DFT results

ScMg$_2$Se$_3$F in P$\bar{6}$m2, hexagonal, (0001) biaxial strain, ε = +1.5% by PBEsol => cell parameter a 3.845 Å, cell parameter along the c axis 10.10 Å, mass density 4.489 g/cm^3, average nearest-neighbor distance ⟨d$_{NN}$⟩ 2.573 Å, minimum first-shell distance around Sc 2.220 Å, longest Sc–X distance (X = first-shell neighbor) 2.220 Å
Y4Al4Ge3Si in Amm2, +3% biaxial strain in the (001) plane by PBEsol => cell parameter a 11.77 Å, unit-cell parameter b 4.136 Å, cell parameter along the c axis 10.10 Å, mass density 4.792 g/cm^3, average nearest-neighbor distance ⟨d$_{NN}$⟩ 2.793 Å, minimum first-shell distance around Ge 2.742 Å
Mg$_2$CdZnO$_4$ in P4/mmm, tetragonal by PBEsol => cell parameter a 4.399 Å, cell parameter along the c axis 4.400 Å, mass density 5.663 g/cm^3, average nearest-neighbor distance ⟨d$_{NN}$⟩ 2.200 Å
proustite silver orthothioarsenite, (0001) biaxial strain, ε = -1.2% by r²SCAN => cell parameter a 10.59 Å, cell parameter along the c axis 9.354 Å, mass density 5.428 g/cm^3, average nearest-neighbor distance ⟨d$_{NN}$⟩ 2.345 Å, minimum first-shell distance around Ag 2.430 Å, longest Ag–X distance (X = first-shell neighbor) 2.437 Å [experiment: unstrained Ag3AsS3 (proustite, R3c): a = 10.816, c = 8.695 Å (299 K, X-ray diffraction), density 5.595 g/cm³ (X-ray density)]
Rb$_3$NaMg$_4$F$_{12}$ in Im$\bar{3}$m, cubic, (111) biaxial strain, ε = +1.5% by PBE => cell parameter a 8.232 Å, mass density 3.600 g/cm^3, average nearest-neighbor distance ⟨d$_{NN}$⟩ 2.221 Å, minimum first-shell distance around Na 2.838 Å, longest Na–X distance (X = first-shell neighbor) 2.902 Å, (111) out-of-plane strain -0.925 %
ZnNb2Se6 in P42/mnm, at 6 GPa by PBE => cell parameter a 6.050 Å, cell parameter along the c axis 10.92 Å, mass density 6.027 g/cm^3, average nearest-neighbor distance ⟨d$_{NN}$⟩ 2.500 Å, minimum first-shell distance around Zn 2.449 Å, longest Zn–X distance (X = first-shell neighbor) 2.571 Å
titanium(III) chloride (TiCl$_3$), 2D sheet by r²SCAN => cell parameter a 6.173 Å, average nearest-neighbor distance ⟨d$_{NN}$⟩ 2.424 Å, thickness between the outermost atoms 2.770 Å
In$_2$GaP$_2$As in P3m1, trigonal by PBEsol => cell parameter a 4.092 Å, cell parameter along the c axis 20.26 Å, mass density 4.930 g/cm^3, average nearest-neighbor distance ⟨d$_{NN}$⟩ 2.482 Å
CdNiSe$_2$ in R3m, rhombohedral by PBE => cell parameter a 4.079 Å, cell parameter along the c axis 20.03 Å, mass density 5.679 g/cm^3, average nearest-neighbor distance ⟨d$_{NN}$⟩ 2.437 Å, minimum first-shell distance around Ni 2.355 Å, longest Ni–X distance (X = first-shell neighbor) 2.404 Å
Li$_2$LaIn in Fm$\bar{3}$m, cubic by PBE => cell parameter a 7.128 Å, mass density 4.907 g/cm^3, average nearest-neighbor distance ⟨d$_{NN}$⟩ 3.087 Å
Ge$_5$Si$_9$ in R3m, rhombohedral, (0001) biaxial strain, ε = -4.5% by PBEsol => cell parameter a 3.720 Å, cell parameter along the c axis 68.25 Å, mass density 3.751 g/cm^3, average nearest-neighbor distance ⟨d$_{NN}$⟩ 2.321 Å, minimum first-shell distance around Ge 2.324 Å, longest Ge–X distance (X = first-shell neighbor) 2.389 Å
WGeSiO$_6$ in P2, monoclinic, (010) biaxial strain, ε = -0.8% by rev-vdW-DF2 => cell parameter a 5.342 Å, unit-cell parameter b 5.047 Å, cell parameter along the c axis 5.765 Å, mass density 4.186 g/cm^3, average nearest-neighbor distance ⟨d$_{NN}$⟩ 1.693 Å, minimum first-shell distance around Si 1.592 Å
Fe$_3$Co$_3$Si$_2$ in R3m, rhombohedral by LDA => cell parameter a 3.880 Å, cell parameter along the c axis 19.02 Å, mass density 8.047 g/cm^3, average nearest-neighbor distance ⟨d$_{NN}$⟩ 2.366 Å, minimum first-shell distance around Co 2.361 Å, longest Co–X distance (X = first-shell neighbor) 2.394 Å
ordered Ta$_{1.5}$Nb$_{0.5}$O$_5$ in Pm, monoclinic, +0.5% uniaxial deformation along [001] by PBE => cell parameter a 6.849 Å, unit-cell parameter b 3.885 Å, cell parameter along the c axis 7.774 Å, mass density 6.668 g/cm^3, average nearest-neighbor distance ⟨d$_{NN}$⟩ 1.943 Å, minimum first-shell distance around O 1.871 Å
alpha-trisilicon tetranitride in P31c, trigonal, (0001) biaxial strain, ε = -1.6% by PBEsol => cell parameter a 7.647 Å, cell parameter along the c axis 5.689 Å, mass density 3.235 g/cm^3, average nearest-neighbor distance ⟨d$_{NN}$⟩ 1.720 Å, minimum first-shell distance around Si 1.714 Å, longest Si–X distance (X = first-shell neighbor) 1.745 Å [experiment: unstrained Si3N4 (hexagonal, P31c): a = 7.748, c = 5.618 Å (298 K, hexagonal form with the longer c axis); unstrained Si3N4 (α, P31c): density 3.18 g/cm³ (ceramic, sintered)]
Al$_7$N$_2$P$_3$As$_2$ in Imm2, orthorhombic, +3% uniaxial deformation along [001] by PBEsol => cell parameter a 3.679 Å, unit-cell parameter b 3.681 Å, cell parameter along the c axis 36.57 Å, mass density 3.083 g/cm^3, average nearest-neighbor distance ⟨d$_{NN}$⟩ 2.216 Å, minimum first-shell distance around N 2.026 Å
ordered Sn$_{0.25}$Si$_{0.75}$O$_2$ in Pmm2, orthorhombic, +2% uniaxial deformation along [001] by PBE => cell parameter a 6.174 Å, unit-cell parameter b 6.182 Å, cell parameter along the c axis 5.797 Å, mass density 4.968 g/cm^3, average nearest-neighbor distance ⟨d$_{NN}$⟩ 1.826 Å, minimum first-shell distance around Si 1.725 Å
Fe$_2$PtNi in Cmmm, orthorhombic, -1% uniaxial deformation along [001] by PBE => cell parameter a 5.202 Å, unit-cell parameter b 7.453 Å, cell parameter along the c axis 2.620 Å, mass density 11.95 g/cm^3, average nearest-neighbor distance ⟨d$_{NN}$⟩ 2.601 Å, minimum first-shell distance around Ni 2.601 Å
Cd$_3$SeTe$_2$ in I$\bar{4}$m2, tetragonal, (001) biaxial strain, ε = -0.8% by PBEsol => cell parameter a 4.471 Å, cell parameter along the c axis 19.20 Å, mass density 5.810 g/cm^3, average nearest-neighbor distance ⟨d$_{NN}$⟩ 2.729 Å, minimum first-shell distance around Se 2.665 Å, longest Se–X distance (X = first-shell neighbor) 2.665 Å
HfNbTi$_2$Si$_4$ in Pmm2, orthorhombic by PBE => cell parameter a 3.663 Å, unit-cell parameter b 7.593 Å, cell parameter along the c axis 4.529 Å, mass density 6.319 g/cm^3, average nearest-neighbor distance ⟨d$_{NN}$⟩ 2.627 Å, minimum first-shell distance around Ti 2.617 Å
K3Co2Nb3O12 in P-62m by PBE+U => cell parameter a 9.615 Å, cell parameter along the c axis 3.960 Å
α-molybdenum monoboride by r²SCAN => cell parameter a 3.119 Å, cell parameter along the c axis 16.98 Å, mass density 8.587 g/cm^3, average nearest-neighbor distance ⟨d$_{NN}$⟩ 2.092 Å, minimum first-shell distance around B 1.867 Å, longest B–X distance (X = first-shell neighbor) 1.867 Å [experiment: a = 3.105 Å (MoB type, tetragonal), density 8.8 g/cm³ (α)]
CdHgSe2 in P-4m2 by PBEsol => cell parameter a 4.325 Å, cell parameter along the c axis 6.101 Å, mass density 6.852 g/cm^3, average nearest-neighbor distance ⟨d$_{NN}$⟩ 2.639 Å
MnCoSb$_4$ in P2/m, monoclinic, +2% uniaxial deformation along [100] by PBEsol => cell parameter a 5.795 Å, unit-cell parameter b 3.260 Å, cell parameter along the c axis 6.440 Å, mass density 8.203 g/cm^3, average nearest-neighbor distance ⟨d$_{NN}$⟩ 2.542 Å, minimum first-shell distance around Mn 2.590 Å